We ran HSE06@PBE on GeSi3O8 (P2/m) (-1.6% uniaxial strain along [100]) and found that its computed energy band gap is 5.99 eV.